crystal, symmetry, case, functional, remark, result
La₂HgSnO₆, "P4/mmm, no. 123", -, MACE-MPA-0 (machine-learned potential), without LO-TO splitting, highest Γ-point phonon frequency 731 cm^-1
TiBr₂ (titanium dibromide), "Fm3̄m, no. 225", -, DFT-PBE, -, average volume per atom 24.7 A^3/atom
InGaAlAs3, P3m1, -, GW (G₀W₀@PBE), -, calculated smallest valence-to-conduction band gap at the same k-point 0.627 eV
LaYO₃ (lanthanum yttrium oxide), "P3m1, no. 156", biaxially strained by +3% in the (0001) plane, PBE0@PBE, -, calculated band-gap energy 6.41 eV
AlBNP, "P6̄m2, no. 187", -, DFT-HSE06, -, calculated band-gap energy 0.46 eV
CaAgAs, "P6̄2m, no. 189", -, DFT-PBE, -, min. optical phonon freq. at Γ (imag. as negative) 70.91 cm^-1
W₂TiS₅Se, -, sheet, DFT-PBE, doubtful, electron affinity (EA) 5.68 eV
YInP2, P4/mmm, -, rVV10, -, bulk modulus K 74 GPa